amorphous HfO2 with 6.7 × 10¹⁴ F atoms/cm², reaction HfCl4 → HfCl3* + Cl*, surface cell area 1.19 nm² by HSE06-D3(BJ)//r²SCAN+rVV10 (remark: not checked against measurements; one patch of a glass that a learned potential made; the slab has a lower form) → reaction energy (from the separated reactants to the adsorbed products) -2.06 eV